Calculated properties

Compound & Symmetry & System & Theory & Remark & Result \\
\hline
rhombohedral Mg2Cu3P (magnesium copper phosphide) & R-3m & - & HISS & - & volume 14.2 Å³/atom \\
L10 NiFe & P4/mmm & - & MACE-MPA-0 (machine-learned potential) & without LO-TO splitting & top optical phonon 251 cm-1 \\
HfZrS3Se & Pm & +2% uniaxial strain along [001] & rVV10 & - & calculated smallest direct gap 0.865 eV \\
cubic Ba2IrZnO6 (barium iridium zinc oxide) & Fm-3m & +2% (001) biaxial strain & DFT (PBEsol) & not the ground state & volume 13.2 Å³/atom \\